| Formula | Case | Theory | Remark | E$_{m}$ for migration 10 Å away from the lowest-energy site [eV] |
|---|---|---|---|---|
| extra Y atom in organosilicate glass (SiCOH) with one methyl group to each Si | defect charge +1, ensemble average over cells | HSE06 on r²SCAN geometries | not checked against measurements; the glass is a bond-switching model; a saddle is unconfirmed; a lower path may be missing | 4.60 |